Formula & Symmetry & Functional & NN Ni–Ir separation [Å] & NN Y–Ir separation [Å] \\
\hline
Y2NiIr2 & Immm & DFT (r2SCAN) & 2.53 & 2.85 \\